DFT results

gas-phase dissociation Mg(vinyl)Cl⁻ → MgCl⁻ + C2H3 by ωB97M-V//ωB97X-D3(BJ) (remark: not checked against measurements) => dissociation energy D_0 2.02 eV
GaF₃-loss channel in gas-phase electron ionization of (GaF₃)2 yielding GaF₃⁺ and 2 electrons by B2GP-PLYP-D3(BJ)//ωB97X-D3(BJ) (remark: not checked against measurements) => thermodynamic threshold (T = 0 K) 15.86 eV
Si(111) slab with every first-layer Si singly terminated by H, surface Si atom (bonded to 3 Si, and to O of the adsorbate; level with the adsorbate-free surface's top heavy atom) beside reacted hexafluoroacetylacetone (enol) (turned into C5H3F6O2 (with H from the slab, on Si)), adsorbed at a surface density of 0.87 × 10¹⁴ per cm² by PBEsol ΔSCF on r2SCAN+rVV10 geometries (remark: its lab check passed, but had no case like this; other products may be lower) => Si 2p3/2 binding energy (referenced to the vacuum level of the adsorbate-free surface, calibrated to one measured line) 104.98 eV, Si 2p3/2 chemical shift referenced to the substrate's own Si 2p3/2 line 0.85 eV
amorphous TiO2 with 4.1 OH per nm², carrying the product of O-H* + MoCl5 → O-MoCl4* + HCl, H2 adsorbed, 1.46 nm² cell by rev-vdW-DF2//r2SCAN+rVV10 (remark: not checked against measurements; one patch of a glass that a learned potential made) => molecular adsorption energy (negative if bound) -0.08 eV
zirconium-doped SnO₂ (P42/mnm) with [Zr_Sn] = 8.6×10²⁰ cm⁻³ (3.12% of that sublattice), neutral dopants in a periodic supercell, undoped r2SCAN lattice parameters, without SOC by TASK on r2SCAN geometries (remark: the same calculation in HSE06 missed its lab check) => calculated Δ(EC − EV) on doping for the host-like band edges 0.140 eV
Hf(N(CH₃)₂)(NH₃)(ads) on HfN(100) terminated by a mixed Hf/N layer by rev-vdW-DF2 (remark: the program warned about an electronic state) => net Bader charge of the adsorbate 0.08 e, work function shift on adsorption at 1 adsorbate per 1.03 nm² -0.78 eV, largest harmonic frequency of the adsorbed species 3370 cm^-1
the gas-phase oxidative addition Rh(CH2CHCH2)(CO) + Si2H6 → Rh(CH2CHCH2)(SiH3)2(CO) by ωB97X-D3(BJ) => activation entropy ΔS‡ at 298 K and 1 bar for the singlet pathway from isolated reactants -184.4 J/(mol K), change in zero-point energy on going from the free reactants to the singlet transition state 6.3 kJ/mol
Hg3 Tl1 (Pm-3m, no. 221), structure optimized with r2SCAN by DFT-PBEsol => ρ₀λ product (constant mean free path approximation) 14.1 ×10⁻¹⁶ Ω m²